Sr2NH (R3m, #160) by HSE => computed min. direct gap 2.823 eV
CaPbZr2O6 (Imm2) by HSE => maximum zone-centre phonon frequency ω_max of the modelled cell 790.9 cm-1